We ran crystal optics for second-harmonic generation (r2SCAN's bands, shifted to HSE06's gap) on tetragonal gallium antimonate (space group P-42_1m) (wavelength: 1064) and found that its birefringence Δn at 1064 nm is 0.076 and its minimum phase-matchable second-harmonic wavelength λSH is 425 nm.
Measurements on LiNbO3 (R3c) find a size of the birefringence of 0.0898 (single crystal, at 650 nm). We ran crystal optics for second-harmonic generation (r2SCAN's bands, shifted to HSE06's gap) on ferroelectric lithium niobate (space group R3c) (wavelength: 1064) and found that its birefringence Δn at 1064 nm is 0.049 and its minimum phase-matchable second-harmonic wavelength λSH is 590 nm.
When GaAsO4 (space group I-4) (wavelength: 1064) is calculated with crystal optics for second-harmonic generation (r2SCAN's bands, shifted to HSE06's gap), the birefringence Δn at 1064 nm is 0.009.
We ran crystal optics for second-harmonic generation (r2SCAN's bands, shifted to HSE06's gap) on monoclinic Rb2K(TeO3)F (space group Cm) (wavelength: 1064) and found that its birefringence Δn at 1064 nm is 0.039 and its minimum phase-matchable second-harmonic wavelength λSH is 380 nm.
When NaGaSi2N4 (space group I-4) (wavelength: 1064) is calculated with crystal optics for second-harmonic generation (r2SCAN+rVV10's bands, shifted to HSE06's gap), the birefringence Δn at 1064 nm is 0.024 and the minimum phase-matchable second-harmonic wavelength λSH is 840 nm.
When orthorhombic ZnIBr (space group I2_12_12_1) (wavelength: 1064) is calculated with crystal optics for second-harmonic generation (r2SCAN+rVV10's bands, shifted to HSE06's gap), the birefringence Δn at 1064 nm is 0.017 and the minimum phase-matchable second-harmonic wavelength λSH is 896 nm.
We ran crystal optics for second-harmonic generation (r2SCAN's bands, shifted to HSE06's gap) on trigonal AcGaTeO6 (space group P312) (wavelength: 1064) and found that its birefringence Δn at 1064 nm is 0.041 and its minimum phase-matchable second-harmonic wavelength λSH is 401 nm.
When Sr2(BH4)I3 (space group P3m1) (wavelength: 1064) is calculated with crystal optics for second-harmonic generation (r2SCAN's bands, shifted to HSE06's gap), the birefringence Δn at 1064 nm is 0.072 and the minimum phase-matchable second-harmonic wavelength λSH is 387 nm.
We ran crystal optics for second-harmonic generation (r2SCAN+rVV10's bands, shifted to HSE06's gap) on rhombohedral KSnH3 (space group R3m) (wavelength: 1064) and found that its birefringence Δn at 1064 nm is 0.058 and its minimum phase-matchable second-harmonic wavelength λSH is 665 nm.
When trigonal BaCaIrH7 (space group P3m1) (wavelength: 1064) is calculated with crystal optics for second-harmonic generation (PBE's bands, shifted to HSE06's gap), the birefringence Δn at 1064 nm is 0.057 and the minimum phase-matchable second-harmonic wavelength λSH is 579 nm.
We ran an independent-particle absorption spectrum (r2SCAN, shifted to G0W0's gap) on tetragonal Ca2Mg2GeSi (space group P4mm) (remark: on G0W0's gap) and found that its birefringence Δn at 1064 nm is 0.101 and its real refractive index (1064 nm) is 3.91.
We ran crystal optics for second-harmonic generation (r2SCAN's bands, shifted to HSE06's gap) on CaSiN2 (space group I-42d) (wavelength: 1064) and found that its birefringence Δn at 1064 nm is 0.031 and its minimum phase-matchable second-harmonic wavelength λSH is 690 nm.
We ran crystal optics for second-harmonic generation (r2SCAN's bands, shifted to HSE06's gap) on rhombohedral thallium(I) nitrate (space group R3m) (wavelength: 1064) and found that its birefringence Δn at 1064 nm is 0.238 and its minimum phase-matchable second-harmonic wavelength λSH is 282 nm.
When orthorhombic Rb2LiVO4 (space group Cmc2_1) (wavelength: 1064) is calculated with crystal optics for second-harmonic generation (r2SCAN's bands, shifted to HSE06's gap), the birefringence Δn at 1064 nm is 0.023 and the minimum phase-matchable second-harmonic wavelength λSH is 553 nm.
We ran crystal optics for second-harmonic generation (r2SCAN's bands, shifted to HSE06's gap) on tetragonal K2CdSiS4 (space group I-4) (wavelength: 1064) and found that its birefringence Δn at 1064 nm is 0.084 and its minimum phase-matchable second-harmonic wavelength λSH is 481 nm.
We ran crystal optics for second-harmonic generation (r2SCAN's bands, shifted to HSE06's gap) on monoclinic Rb2KSiHS3 (space group Cm) (wavelength: 1064) and found that its birefringence Δn at 1064 nm is 0.083 and its minimum phase-matchable second-harmonic wavelength λSH is 376 nm.